With ωB97X-D3(BJ), we obtain for the gas-phase reaction MoOF4 + SiH(OSiH3)3 → Mo(Si(OSiH3)3)(OH)F4 (second reactant: a molecular model of a hydride; surface modeled: silica) (remark: a species has a lower, rearranged form) an entropy of reaction at 298 K and 1 bar of -174.5 J/(mol K) and a ZPE contribution to the enthalpy of reaction of 9.1 kJ/mol.
Calculations on the gas-phase oxidative addition Pt(CH3)2(cod) + HI → PtH(CH3)2(cod)I (cod: 1,5-cyclooctadiene) with ωB97X-D3(BJ) (remark: a species has a lower, rearranged form; the path may end in a higher isomer of the product) yield an entropy of reaction at 298 K and 1 bar of -150.3 J/(mol K) and a ZPE contribution to the enthalpy of reaction of 18.0 kJ/mol.